Calculations on Co on Ge's site in diamond-cubic Ge [Fd-3m] (net spin 2 μB at charge -1 and 3 μB at charge -2) with DD-r²SCAN (remark: depends on the cell's size; this level is far from its measurements; such values missed their lab check) yield a Franck–Condon shift d_FC in charge state -1, from the geometry of charge state -2 of 0.03 eV, a dimensionless Huang–Rhys coupling constant S for the defect relaxing in charge state -1 from its charge -2 geometry of 2.0, an effective vibrational energy ħΩ of the charge -1 state along the -1/-2 configuration coordinate of 13 meV, a Franck–Condon shift d_FC in charge state -2, from the geometry of charge state -1 of 0.03 eV, a dimensionless Huang–Rhys coupling constant S for the defect relaxing in charge state -2 from its charge -1 geometry of 2.2 and an effective vibrational energy ħΩ of the charge -2 state along the -1/-2 configuration coordinate of 15 meV.